Computed values

Within r2SCAN meta-GGA, a tin-for-arsenic substitution (SnAs) (site 1 of 2) in triclinic In3Ga3P4As2 (space group P1) (1/6 substitution) is found to have a unit-cell edge length a of 4.031 Å, a length of lattice vector b of 8.226 Å, a cell parameter along the c axis of 9.209 Å, an average nearest-neighbor distance at the 4-coordinate dopant site of 2.661 Å and a change in cell volume per atom of 1.189 %. A fluorine-for-nitrogen substitution (FN) (next to 2 Nb and 3 Ta) in trigonal TaNbN2 (space group P321) (1/18 substitution) was studied in r2SCAN meta-GGA, where its unit-cell edge length a equals 5.223 Å, its cell parameter along the c axis equals 5.861 Å, its average nearest-neighbor distance at the 5-coordinate dopant site equals 2.265 Å and its change in cell volume per atom equals 1.009 %. A tungsten-for-germanium substitution (WGe) in scheelite HfGeO4 (1/4 substitution) was studied in HSE06 hybrid DFT, where its unit-cell edge length a equals 4.908 Å, its cell parameter along the c axis equals 10.46 Å, its average nearest-neighbor distance at the 4-coordinate dopant site equals 1.938 Å and its change in cell volume per atom equals 1.784 %. A sulfur-for-oxygen substitution (SO) (next to 1 Ti) in tetragonal perovskite BaTiO3 (with 16.7% sulfur) was studied in HSE06 hybrid DFT, where its unit-cell edge length a equals 4.021 Å, its cell parameter along the c axis equals 4.365 Å, its mean shortest interatomic distance from the doping site equals 2.352 Å and its change in cell volume per atom equals 9.775 %.